Formula	System	Theory	Remark	Result
a-In–Ga–Zn–O with cation ratio In:Ga:Zn = 3:1:1	O atom (bonded to 1 In and 2 Zn; to 2 In and 2 Zn without the defect; 2.84 Å from the defect) at an O vacancy holding one H (charge +1; as H on metal; the missing O was bonded to 1 In and 3 Zn; nearest metals Zn at 2.0 Å, Zn at 2.1 Å, Zn at 2.4 Å, In at 2.5 Å and In at 3.0 Å)	HSE06 on r2SCAN geometries	such values missed their lab check; a learned potential made the glass; the sign means little, as η is near 1	¹⁷O quadrupolar coupling constant C_Q -2.97 MHz
amorphous form of InGaZnO4	O atom (bonded to 1 In, 1 Ga and 2 Zn; 3.59 Å from the defect) at an O vacancy (charge +2; the missing O was bonded to 1 In and 3 Zn; nearest metals Zn at 2.0 Å, Zn at 2.1 Å, In at 2.3 Å, Zn at 2.6 Å and In at 3.2 Å)	r2SCAN	such values missed their lab check; a learned potential made the glass	¹⁷O quadrupolar coupling constant C_Q -2.85 MHz; asymmetry ηQ of the quadrupole coupling tensor 0.45
amorphous Ga2O3	O atom (bonded to 3 Ga; 3.24 Å from the defect) at interstitial H (charge -1; as a hydroxyl; nearest metals Ga at 2.6 Å, Ga at 2.6 Å, Ga at 2.8 Å, Ga at 2.8 Å and Ga at 2.9 Å)	LAK on r2SCAN geometries	such values missed their lab check; a learned potential made the glass; metals trap two of the electrons, and in HSE06 such forms are almost never as stable as charge +1	¹⁷O quadrupolar coupling constant C_Q 5.22 MHz
amorphous In-Ga-Zn oxide (In:Ga:Zn = 1:3:2)	O atom (bonded to 1 In and 2 Ga at 1.84 to 2.12 Å), defect-free, quenched sample 2	LAK on r2SCAN geometries	such values missed their lab check; a learned potential made the glass	¹⁷O quadrupolar coupling constant C_Q 5.23 MHz
amorphous In-Ga-Zn oxide (In:Ga:Zn = 1:2:1)	O atom (bonded to 3 In and 1 Zn; 2.97 Å from the defect) at interstitial H (charge +1; as a hydroxyl; nearest metals Zn at 2.4 Å, Ga at 2.4 Å, In at 2.4 Å, Ga at 2.8 Å and In at 2.8 Å)	r2SCAN	such values missed their lab check; a learned potential made the glass	¹⁷O quadrupolar coupling constant C_Q -2.51 MHz; asymmetry ηQ of the quadrupole coupling tensor 0.56
a-In–Ga–Zn–O with cation ratio In:Ga:Zn = 4:2:3	O atom (bonded to 1 In and 2 Ga; 3.24 Å from the defect) at interstitial H (charge +1; as a hydroxyl; nearest metals Zn at 2.4 Å, In at 2.5 Å, Zn at 2.6 Å, In at 2.7 Å and Ga at 3.0 Å)	HSE06 on r2SCAN geometries	such values missed their lab check; a learned potential made the glass	¹⁷O quadrupolar coupling constant C_Q 5.30 MHz
amorphous In-Ga-Zn oxide (In:Ga:Zn = 1:4:1)	O atom (bonded to 2 In and 1 Ga at 1.85 to 2.17 Å), defect-free, quenched sample 1	LAK on r2SCAN geometries	such values missed their lab check; a learned potential made the glass	¹⁷O quadrupolar coupling constant C_Q 5.56 MHz
amorphous indium gallium oxide with an atomic In:Ga ratio of 3:1	O atom (neighbours In at 2.11 Å (which has 6 O), In at 2.16 Å (6 O), In at 2.30 Å (5 O), In at 2.64 Å (6 O); 2.58 Å from the defect) at interstitial H (charge -1; as H on metal; nearest metals In at 1.8 Å, In at 2.2 Å, In at 2.5 Å, In at 3.0 Å and In at 3.1 Å)	HSE06 on r2SCAN geometries	such values missed their lab check; a learned potential made the glass; usually not the lowest form at this charge	¹⁷O quadrupolar coupling constant C_Q -2.58 MHz; asymmetry ηQ of the quadrupole coupling tensor 0.58
amorphous In-Ga-Zn oxide (In:Ga:Zn = 2:1:1)	O atom (bonded to 3 In and 1 Ga at 1.89 to 2.24 Å), defect-free, quenched sample 5	r2SCAN	such values missed their lab check; a learned potential made the glass	¹⁷O quadrupolar coupling constant C_Q -3.31 MHz; asymmetry ηQ of the quadrupole coupling tensor 0.10
amorphous In-Ga-Zn oxide (In:Ga:Zn = 3:1:2)	O atom (bonded to 2 In and 1 Zn; 2.80 Å from the defect) at an O vacancy holding two H (charge +2; as one H on metal and a hydroxyl; the missing O was bonded to 2 In and 1 Ga; nearest metals Ga at 1.8 Å, In at 2.2 Å, In at 2.4 Å, Ga at 3.4 Å and Zn at 3.5 Å)	LAK on r2SCAN geometries	such values missed their lab check; a learned potential made the glass	¹⁷O quadrupolar coupling constant C_Q 4.71 MHz
amorphous In-Ga-Zn oxide (In:Ga:Zn = 1:1:4)	O atom (bonded to 1 In, 1 Ga and 1 Zn at 1.86 to 2.06 Å), defect-free, quenched sample 1	HSE06 on r2SCAN geometries	such values missed their lab check; a learned potential made the glass	¹⁷O quadrupolar coupling constant C_Q 5.62 MHz
amorphous In-Zn oxide (In:Zn = 1:1)	O atom (bonded to 4 In at 2.07 to 2.36 Å), defect-free, quenched sample 4	r2SCAN	such values missed their lab check; a learned potential made the glass	¹⁷O quadrupolar coupling constant C_Q 2.97 MHz; asymmetry ηQ of the quadrupole coupling tensor 0.20
amorphous indium gallium oxide with an atomic In:Ga ratio of 1:1	O atom (bonded to 3 In and 1 Ga at 1.88 to 2.56 Å), defect-free, quenched sample 1	r2SCAN with semicore states	such values missed their lab check; a learned potential made the glass	¹⁷O quadrupolar coupling constant C_Q 3.99 MHz
a-In–Ga–Zn–O with cation ratio In:Ga:Zn = 5:1:6	O atom (bonded to 1 In, 1 Ga and 1 Zn; 3.81 Å from the defect) at interstitial H (charge -1; as a hydroxyl; nearest metals Zn at 2.4 Å, Zn at 2.5 Å, In at 2.7 Å, Zn at 2.9 Å and Zn at 3.3 Å)	LAK on r2SCAN geometries	such values missed their lab check; a learned potential made the glass; it may ionize in a larger cell; metals trap two of the electrons, and in HSE06 such forms are almost never as stable as charge +1; the sign means little, as η is near 1	¹⁷O quadrupolar coupling constant C_Q -3.16 MHz
a-In–Ga–Zn–O with cation ratio In:Ga:Zn = 3:2:1	O atom (bonded to 1 In, 2 Ga and 1 Zn; 3.57 Å from the defect) at an O vacancy holding one H (charge -1; as H on metal; the missing O was bonded to 2 In and 2 Ga; nearest metals Ga at 2.0 Å, In at 2.1 Å, In at 2.2 Å, Ga at 2.2 Å and In at 3.5 Å)	r2SCAN	such values missed their lab check; a learned potential made the glass; metals trap two of the electrons, and in HSE06 such forms are almost never as stable as charge +1	¹⁷O quadrupolar coupling constant C_Q 4.62 MHz; asymmetry ηQ of the quadrupole coupling tensor 0.38
a-In–Ga–Zn–O with cation ratio In:Ga:Zn = 4:1:1	O atom (bonded to 4 In at 2.06 to 2.24 Å), defect-free, quenched sample 1	LAK on r2SCAN geometries	such values missed their lab check; a learned potential made the glass	¹⁷O quadrupolar coupling constant C_Q 1.94 MHz
a-In–Ga–Zn–O with cation ratio In:Ga:Zn = 1:3:6	O atom (neighbours Ga at 1.88 Å (which has 5 O), Zn at 2.00 Å (4 O), In at 2.11 Å (5 O); 2.81 Å from the defect) at interstitial H (charge -1; as H on metal; nearest metals Zn at 1.7 Å, In at 1.9 Å, Zn at 2.8 Å, Zn at 2.9 Å and Zn at 3.2 Å)	HSE06 on r2SCAN geometries	such values missed their lab check; a learned potential made the glass; usually not the lowest form at this charge; the sign means little, as η is near 1	¹⁷O quadrupolar coupling constant C_Q 4.20 MHz; asymmetry ηQ of the quadrupole coupling tensor 0.96
amorphous form of In2O3	O atom (bonded to 4 In at 2.09 to 2.33 Å), defect-free, quenched sample 3	r2SCAN	such values missed their lab check; a learned potential made the glass	¹⁷O quadrupolar coupling constant C_Q -1.57 MHz; asymmetry ηQ of the quadrupole coupling tensor 0.49
a-In–Ga–Zn–O with cation ratio In:Ga:Zn = 1:1:2	O atom (bonded to 1 In, 1 Ga and 1 Zn; 2.86 Å from the defect) at interstitial H (charge +1; as a hydroxyl; nearest metals Ga at 2.5 Å, Zn at 2.6 Å, Zn at 2.6 Å, Ga at 2.7 Å and In at 2.7 Å)	LAK on r2SCAN geometries	such values missed their lab check; a learned potential made the glass	¹⁷O quadrupolar coupling constant C_Q -2.72 MHz